crystal  space group  case  functional  remark  isotropic ⁶⁷Zn hyperfine coupling a [MHz]  axial ⁶⁷Zn hyperfine coupling b (A∥ = a + 2b) [MHz]
zincite (zinc monoxide)  -  nearest-neighbor Va(Zn)–Mg(Zn) pair, charge +1, spin 3/2, about Cs symmetry, nucleus: Zn with 4 O at 1.94 to 2.00 Å, 2.0 Å from the atom with the most spin, mean of 2 alike, the higher in isotropic coupling's size of 2 such  r2SCAN on HSE06 geometries  the isotropic part lacks core polarization  -7.02  -0.70
indium gallium zinc oxide  P2/m, no. 10  nearest-neighbor Zn(Ga)–N(O) pair, Ga and Zn ordered in rows, charge +3, spin 1/2, on the O site with 1 Ga and 3 In at a mean 2.15 Å, about C1 symmetry, nucleus: Zn with 4 O at 1.94 to 2.19 Å, 3.01 Å from the atom with the most spin  PBEsol on HSE06 geometries  the isotropic part lacks core polarization  19.0  1.89